| crystal | system | method | remark | core-level Ti 2p3/2 binding energy (from the Fermi level, calibrated to one measured line) [eV] |
|---|---|---|---|---|
| pristine TiN(100) | surface Ti atom (bonded to 5 N, and to O of the adsorbate; 0.1 Å below the adsorbate-free surface's top heavy atom; one of 2 alike) beside intact adsorbed CF3COOH, at a coverage of 0.86/nm² | RPBE ΔSCF on r2SCAN+rVV10 geometries | its lab check passed, but had no case like this; its calibration, in a metal, may not carry over; at best metastable, as a reacted form is lower | 454.80 |
| clean C54-TiSi2(001) slab | surface Ti atom (bonded to 8 Si, and to I and Hf of the adsorbate; level with the adsorbate-free surface's top heavy atom; one of 2 alike) beside intact adsorbed HfI4, at a coverage of 0.64/nm² | r2SCAN ΔSCF on r2SCAN+rVV10 geometries | its lab check passed, but had no case like this; the thin slab distorts; the surface is metastable, as it has a lower form; its calibration, in a metal, may not carry over | 453.90 |